Crystal; Symmetry; Method; Result
EuO₂; C2/m; r2SCAN; "electron density of states mass 11 m_e; effective density of conduction states at 300 K 8.6e+20 per cm³; distance to the next conduction band of its spin 0.00 eV; hole mass 11 m_e; hole density of states mass 8.3 m_e; effective density of valence states at 300 K 6e+20 per cm³"
LiTlUTe₃; Cmcm; r²SCAN+rVV10; "electron density of states mass 8.0 m_e; effective density of conduction states at 300 K 5.6e+20 per cm³; distance to the next conduction band of its spin 0.00 eV; hole mass 1.9 m_e; hole density of states mass 2.4 m_e; effective density of valence states at 300 K 9.4e+19 per cm³"
KInNbCl₆; P3̄1c; r²SCAN+rVV10; "electron density of states mass 3.4 m_e; effective density of conduction states at 300 K 1.6e+20 per cm³; distance to the next conduction band of its spin 0.00 eV; distance to the conduction bottom of the other spin 0.56 eV; hole mass 2.9 m_e; hole density of states mass 4.4 m_e"
Tl2In3I5; C2/m; r²SCAN+rVV10; "electron density of states mass 0.61 m_e; effective density of conduction states at 300 K 1.2e+19 per cm³; distance to the next conduction band 0.80 eV; hole mass 0.34 m_e; hole density of states mass 0.76 m_e; effective density of valence states at 300 K 1.7e+19 per cm³"